Calculated properties

Compound; System; Functional; Remark; Result
Si-terminated IrSi(011) with an adsorbed P atom (axes b < a < c); -; RPBE//rev-vdW-DF2; the same calculation in rev-vdW-DF2 missed its lab check; E_form using PH3 gas and H2 gas as references -0.48 eV
BC adsorbed on Si-terminated CoSi2(111); -; rev-vdW-DF2; this method missed its lab check; formation energy referenced to gas-phase BH3, CH4 and H2 1.48 eV
oxygen interstitial (O_i) in low-density amorphous InGaZnO4, density 4.75 g/cc; at a site where it rests at charge 0 as a peroxide ion, with O bonded to Zn at 2.01 Å, In at 2.25 Å, and O bonded to Ga at 1.90 Å, In at 2.27 Å, Fermi level at the conduction band minimum, against ½O2; HISS; "a learned potential made the glass; not checked against measurements, and a related check on crystals missed; a single hole may be bound too weakly; one site in one model; includes a lasting rearrangement of the glass; a lower form of another sort isn't counted"; ΔEf (charge -1) -0.31 eV
cyclo[CH(SiH)CHCHCHCH] adsorbed on Ni/Si-terminated NiSi(010) (axes b < a < c); -; RPBE//rev-vdW-DF2; the same calculation in rev-vdW-DF2 missed its lab check; formation energy referenced to gas-phase SiH4, CH4 and H2 5.60 eV
CH2C(C)CH on Ru(0001) with 3.9 preadsorbed CN per nm²; supercell area of 1.02 nm²; rev-vdW-DF2; this method missed its lab check on clean surfaces; "E_form using CH4 gas and H2 gas as references 4.48 eV; ΔE_ads relative to the clean surface (positive = weaker adsorption) 0.56 eV"
P2 on Al/Co-terminated CoAl(110); -; RPBE//rev-vdW-DF2; the same calculation in rev-vdW-DF2 missed its lab check; E_form using PH3 gas and H2 gas as references -1.71 eV
cyclo[CH(O)CHCHCHCHCH] adsorbed on Ir(211); -; optB88-vdW//rev-vdW-DF2; the same calculation in rev-vdW-DF2 missed its lab check; formation energy referenced to gas-phase H2O, CH4 and H2 4.66 eV
MoO(CH3)Cl3 adsorbate on Mo(321); -; rev-vdW-DF2; "this method missed its lab check; some starts fell apart, so it may be short-lived"; ΔEf (vs. Mo(s), CH4(g), HCl(g), H2O(g), H2(g)) -6.15 eV
CH2 on Al/Sc-terminated Al3Sc(111); -; RPBE//rev-vdW-DF2; the same calculation in rev-vdW-DF2 missed its lab check; E_form using CH4 gas and H2 gas as references 0.85 eV
TaI surface species on an Al3Ta(110) slab with aluminum termination; -; RPBE//rev-vdW-DF2; the same calculation in rev-vdW-DF2 missed its lab check; reaction energy of formation from solid tantalum, gaseous HI and gaseous H2 -0.07 eV
CH3C(CH)CH2 adsorbed on W(110); -; RPBE//rev-vdW-DF2; the same calculation in rev-vdW-DF2 missed its lab check; E_form using CH4 gas and H2 gas as references 3.16 eV
dmap adsorbed on Si-terminated NiSi2(111); dmap: 1-dimethylamino-2-propoxide; RPBE//rev-vdW-DF2; the same calculation in rev-vdW-DF2 missed its lab check; ΔE_form (ref. CH4(g), H2O(g), NH3(g), H2(g)) 5.08 eV
interstitially incorporated N2 molecule in amorphous indium-gallium oxide (In:Ga molar ratio of 2:1); site adjoining a void, optimized at q = 0 to molecular N2, one N with no M–N bond, the other with a 2.48 Å bond to In, εF at the CBM, chemical potential from N2 gas; HSE06 (relaxed in HSE06); "a learned potential made the glass; not checked against measurements; without dispersion; one site in one model"; ΔEf (charge 0) 2.80 eV
CH3CH2CH2CH adsorbed on Si-terminated ZrSi2(021) (axes c < a < b); -; r²SCAN+rVV10//rev-vdW-DF2; the same calculation in rev-vdW-DF2 missed its lab check; E_form using CH4 gas and H2 gas as references 2.57 eV
O interstitial in amorphous In-Zn-O (In:Zn = 1:5); at a site where it rests at charge 0 as a peroxide ion, with O bonded to In at 2.19 Å, Zn at 2.32 Å, and O bonded to Zn at 1.99 Å, Zn at 2.02 Å, In at 2.34 Å, Fermi level at the conduction band minimum, against ½O2; DD-PBE0; "a learned potential made the glass; not checked against measurements, and a related check on crystals missed; a single hole may be bound too weakly; one site in one model"; ΔEf (charge -1) -0.52 eV
O-site N in amorphous Ga-Zn mixed oxide ([Ga]:[Zn] = 5:1); site: O, original coordination: 3 Ga (1.82, 1.84, 1.95 Å), Fermi level: CBM, reference states: ½N2 and ½O2; r2SCAN; "a learned potential made the glass; not checked against measurements, and a related check on crystals missed; one site in one model; may include the glass's own relaxation"; ΔEf (charge -1) 3.66 eV
interstitial F in amorphous In-Ga-Zn oxide (In:Ga:Zn = 2:1:2); at a site where it rests at charge -1 as a fluoride ion, with F bonded to In at 2.14 Å, In at 2.19 Å, Fermi level at the conduction band minimum, against ½F2; HISS; "a learned potential made the glass; not checked against measurements; one site in one model"; ΔEf (charge -1) -3.79 eV
V_O near the a-SiO2/a-InGaZnO4 interface, model 2; 1.3 Å deep in a-InGaZnO4 from interface 2, bonded to 2 In and 1 Zn, for EF at the valence band edge of a-InGaZnO4 and O2 molecules as the reservoir; r2SCAN; "one site in one model; not checked against measurements"; ΔEf, charge state 0 3.48 eV
RuH surface species on a RuAl(100) slab with aluminum termination; -; optB88-vdW//rev-vdW-DF2; the same calculation in rev-vdW-DF2 missed its lab check; formation energy using bulk ruthenium and the gas-phase H2 molecule as references 0.98 eV
O-site Cl in amorphous In-Ga mixed oxide ([In]:[Ga] = 3:1); EF at CBM, vs. ½Cl2 and ½O2, original O-site coordination: 1 Ga (1.93 Å) + 3 In (2.14, 2.16, 2.27 Å); HISS; "a learned potential made the glass; not checked against measurements; one site in one model"; ΔEf (charge +1) 2.64 eV
interstitial N2 in an amorphous In–Ga–Zn oxide with atomic ratio In:Ga:Zn = 5:1:3; at a site beside a void where it rests at charge 0 as an N2 molecule, with N bonded to Zn at 2.18 Å, and N bonded to In at 2.53 Å, Fermi level at the conduction band minimum, against N2 gas; DD-PBE0; "a learned potential made the glass; not checked against measurements; without dispersion; one site in one model"; ΔEf (charge 0) 1.79 eV
F on O's site in amorphous In-Ga-Zn oxide (In:Ga:Zn = 2:2:1); at an O site originally bonded to In at 2.04 Å, In at 2.06 Å, In at 2.07 Å, Fermi level at the conduction band minimum, against ½F2 and ½O2; HISS; "a learned potential made the glass; not checked against measurements; one site in one model"; "ΔEf (charge +1) -0.40 eV; ΔEf (charge -1) 0.28 eV"
SiI2N(CH3)2 adsorbed on Si-terminated C54-TiSi2(111); -; rev-vdW-DF2; this method missed its lab check; formation energy relative to CH4(g), NH3(g), SiH4(g), HI(g) and H2(g) -1.55 eV
O-site N in amorphous In-Zn mixed oxide ([In]:[Zn] = 1:1); EF = EC, relative to ½N2 and ½O2, O site with In neighbors at 2.08, 2.09, 2.26 and 2.33 Å in the pristine host; HISS; "a learned potential made the glass; not checked against measurements, and a related check on crystals missed; one site in one model; includes a lasting rearrangement of the glass"; ΔEf (charge -1) 4.37 eV